First-principles data

| formula | case | method | remark | Ec,int from the path's maximum slope, forward direction [MV/cm] | backward-switching intrinsic Ec, from the steepest gradient of the energy–polarization path [MV/cm] |
|---|---|---|---|---|---|
| polar Pca2₁ Hf0.5Zr0.5O2 containing La on 6.25% of cation sites together with compensating O-site vacancies on 1.56% of O sites | zero pressure, single Hf15Zr15La2O63 SQS realization, uniform (no nucleation or domain walls) switching via Pbcm with through-plane O displacement past the cations | LDA | the same calculation in r2SCAN+rVV10 missed its lab check; real films switch at far lower fields | 17.6 | 17.2 |
| polar orthorhombic (Pca21) HfO2 with Zr on 75% of the cation sites, with the dopants filling adjacent cation planes in turn, normal to the polar phase's b axis | stress-free, Zr24Hf8O64 cell, uniform polarization reversal through the tetragonal structure | r²SCAN+rVV10 | this method missed its lab check; real films switch at far lower fields | 13.0 | 13.0 |
| polar o-phase of ZrO2 (Pca2_1) with Ge substituting 3.12% of the cations and 3.12% of the O sites left vacant without charge compensation | zero pressure, single Zr31GeO62 SQS realization, uniform (no nucleation or domain walls) switching via Pbcm with through-plane O displacement past the cations | r²SCAN+rVV10 | this method missed its lab check; real films switch at far lower fields | 11.5 | 11.3 |
| Si-doped polar orthorhombic HfO2 (Pca2₁) with Si on 6.25% of cation sites | Hf30Si2O64 SQS (one configuration), (111) film strained biaxially by +1%, collective polarization reversal with role reversal of polar and spacer layers | r2SCAN | the same calculation in r2SCAN+rVV10 missed its lab check; real films switch at far lower fields | 4.3 | 4.3 |
| polar Pca2₁ HfO2 containing Nd on 6.25% of cation sites together with compensating O-site vacancies on 1.56% of O sites | σ = 0, one Hf30Nd2O63 SQS supercell, coherent polarization reversal with polar/spacer layer exchange | r²SCAN+rVV10 | this method missed its lab check; another path to the same state is lower; real films switch at far lower fields | 15.7 | 12.5 |
| polar orthorhombic HfO2 (space group Pca2₁) | coherent (nucleation-free) switching via the tetragonal phase, (101) film, -1% biaxial strain | r²SCAN+rVV10 | this method missed its lab check; real films switch at far lower fields | 18.7 | 19.0 |
| Ti-doped polar orthorhombic Hf0.5Zr0.5O2 (Pca2₁) with Ti on 6.25% of cation sites | Hf15Zr15Ti2O64 SQS (one configuration), (001) film strained biaxially by -1%, collective polarization reversal with role reversal of polar and spacer layers | r2SCAN | the same calculation in r2SCAN+rVV10 missed its lab check; real films switch at far lower fields | 14.0 | 14.0 |
| polar Pca2₁ Hf0.5Zr0.5O2 containing Sc on 6.25% of cation sites together with compensating O-site vacancies on 1.56% of O sites | uniform cation-plane-crossing switching path through Pbcm (oxygen crosses), (111) film, ε_biax = +2%, one quasirandom Hf15Zr15Sc2O63 cell | r²SCAN+rVV10 | this method missed its lab check; real films switch at far lower fields | 17.3 | 17.4 |